Computed values

At the RPBE//r²SCAN+rVV10 level, the etch step *AlCl + HCl(g) → *AlCl-Cl + H (on 1 Cl) (HCl splitting its H-Cl bond) on chlorinated α-Al<sub>2</sub>O<sub>3</sub>(0001) (terminal Cl: 5.1 nm⁻², bridging OH: 5.1 nm⁻²) (1.37 nm² slab model) (remark: not checked against measurements; other bonds change too; the product isn't quite the equation's) shows an E<sub>a</sub>,rev of 0.63 eV.
At the HSE06-D3(BJ)//r²SCAN+rVV10 level, the etch step (*N)2(*NH)SiBr + HF(g) + H2O(g) → (*N)2SiBrF···*NH2 + H2O(g) (HF adding across the Si-N back bond (to *NH), with H2O as the proton's relay) on β-Si3N4(0001) with 6.0 NH2 and 6.0 NH per nm² (1.50 nm² cell) (remark: r2SCAN+rVV10 missed its lab check on barriers; other bonds change too; the product isn't quite the equation's) shows an energy barrier for the back reaction from the adsorbed product complex of 2.19 eV.
According to r2SCAN, a dangling bond of N3≡Ga• type near the GaN(1-100)/SiO<sub>2</sub> interface (0.7 Å into the GaN from interface 2, total charge 0, reaction: Ga• + H2 → Ga-H + H) (remark: one path at one site in one model; a doubtful saddle; no saddle lies above both ends; the end was held apart, and is no minimum; not checked against measurements) has an E<sub>a</sub>,rev of 0.00 eV.
At the r²SCAN+rVV10 level, the etch step *Ga + *OH + HF(g) + HF(g) → *Ga-F + HF(g) + H2O(g) (HF turning OH into H2O, with a second HF as the proton's relay, with its F going to Ga) on amorphous InGaZnO4 with 6.9 OH per nm² (1.16 nm² cell) (remark: not checked against measurements; a barrierless path may exist; a higher saddle may lie on the way; one patch of a glass that a learned potential made; the product is barely a minimum; the saddle covers only a later part of the step; the saddle covers only part of the step; the surface is metastable, as it has a lower form) shows an energy barrier of the back reaction from the adsorbed products of 0.01 eV.
At the HISS level, an O vacancy near the interface of amorphous Al2O3 on ZnO(11-20) (5.5 Å into the ZnO from interface 1, total charge +1, reaction: H in the O vacancy → the vacancy + H on a nearby anion) (remark: one path at one site in one model; the products have a lower arrangement; not checked against measurements) shows an E<sub>a</sub>,rev of 1.16 eV and a ΔE<sub>rxn</sub> of 1.13 eV.
According to RPBE//r²SCAN+rVV10, the etch step (*O)SiF3 + HF(g) → *OH + SiF4(g) (HF breaking the last Si-O back bond, with a neighbouring group of the surface as the proton's relay; once the site has reacted with 1 HF) on OH-terminated a-SiO<sub>2</sub>, 4.1 OH/nm² (site with one Si atom initially bonded to three F (1.56, 1.57, 1.57 Å) and one O (1.59 Å), 1.45 nm² surface cell) (remark: r2SCAN+rVV10 missed its lab check on barriers; a higher saddle may lie on the way; a lower path may exist; one patch of a glass that a learned potential made; one site of one small amorphous model; the saddle covers only a later part of the step; the saddle covers only part of the step; the surface is metastable, as it has a lower form) has an energy barrier of the back reaction from the adsorbed products of 2.55 eV.
According to HSE06, near-interface regular Si–O bond, a-SiO<sub>2</sub> on a-InGaZnO<sub>4</sub> (0.1 Å into the amorphous InGaZnO4 from interface 2, total charge 0, reaction: Si-O + H2O → Si-OH + H-O) (remark: one path at one site in one model; the products have a lower arrangement; not checked against measurements) has an E<sub>a</sub>,rev of 1.04 eV and a ΔE<sub>rxn</sub> of 0.47 eV.
At the RPBE//r²SCAN+rVV10 level, the reaction MoCl4* → MoCl3* + Cl* (further dissociation; following MoCl5 → MoCl4* + Cl*; the grafted Mo is bonded to four Mo of the surface) on uncovered Mo(110) surface (lateral cell area of 1.12 nm²) (remark: not checked against measurements; other bonds change too) shows an E<sub>a</sub>,rev of 0.66 eV.
According to RPBE, an O vacancy near the interface of amorphous Al2O3 on bixbyite In2O3(001) (4.7 Å into the bixbyite In2O3 from interface 1, total charge 0, reaction: the O vacancy + H2 → 2 H on its cations) (remark: one path at one site in one model; an end point may not be fully relaxed; not checked against measurements) has an E<sub>a</sub>,rev of 1.15 eV.
According to rev-vdW-DF2//r²SCAN+rVV10, the reaction SiH2CH3* + H* → SiH2* + CH4(g) (elimination from an adsorbed fragment; the group's CH3 leaves with the other site's H) at two bonded surface atoms (Ge-SiH2CH3 and Ge-H) on otherwise passivated Si(110):H surface (lateral cell size 1.25 nm²) (remark: not checked against measurements; the path's product lies well above the lowest) has a back-reaction barrier from the surface-bound products of 1.01 eV.
At the r2SCAN level, a Ga dangling bond (backed by three N) near the interface of Al2O3 on Al0.25Ga0.75N(0001) (0.9 Å into the Al0.25Ga0.75N from interface 1, the Ga face, (0001), of Al0.25Ga0.75N against Al2O3, total charge 0, reaction: Ga• + HF → Ga-F + H) (remark: one path at one site in one model; the released atom ends up bonded, not free; not checked against measurements) shows an E<sub>a</sub>,rev of 0.62 eV.
According to RPBE, a threefold-coordinated As with a dangling bond (bonded to one Al, one Ga and one In) near the interface of Al2O3 on As-terminated (001) In0.5Ga0.5As (1.1 Å into the In0.5Ga0.5As from interface 1, the upper As-terminated (001) face of In0.5Ga0.5As against Al2O3, total charge 0, reaction: As-H → bare As + H on a nearby anion) (remark: one path at one site in one model; the end is hardly a minimum; not checked against measurements) has an E<sub>a</sub>,rev of 0.00 eV and a ΔE<sub>rxn</sub> of 0.80 eV.